Computed values

formula	case	method	remark	optical permittivity along a	optical permittivity along b	optical permittivity along c
(001)-oriented SrTiO3/BaZrO3 perovskite superlattice	1 and 1 cation planes in turn, stress-free, space group Pc, pseudocubic axes a ≤ b	DFT-LDA	the same calculation in PBEsol on the r2SCAN+rVV10 structure missed its lab check	5.22	5.22	5.44
rutile-structured TiO2 with 2 aluminum substituted for titanium and 1 missing oxygen atom per 8 formula units	lowest-energy arrangement considered, -1% biaxial epitaxial strain, (100) film, SG P1, axes as in ideal rutile	GGA-PBEsol	the same calculation in PBEsol on the r2SCAN+rVV10 structure missed its lab check	5.56	5.46	6.47
TiO2/ZrO2 superlattice (rutile phase, (100) stacking)	P2 structure, 3/1 cation layers per period, no external stress, axes as in undistorted rutile	GGA-PBEsol	the same calculation in PBEsol on the r2SCAN+rVV10 structure missed its lab check	6.48	6.54	7.11
a (001) superlattice of rutile TiO2 and SnO2	3 and 3 cation planes in turn, stress-free, space group Amm2, the ideal rutile cell's axes a ≤ b	GGA-PBEsol	the same calculation in PBEsol on the r2SCAN+rVV10 structure missed its lab check	5.51	5.51	6.22